crystal & space group & theory & linear dichroism of the Li K edge [Mb] & depth of the Li K edge's first peak under the conduction band by the Bethe-Salpeter equation [eV] \\
\hline
LiH & Fm-3m & BSE on r2SCAN & 0.000 & 0.3 \\
Rb$_{2}$LiAlF$_{6}$ & P-3m1, no. 164 & BSE on r2SCAN & 8.6 & 0.9 \\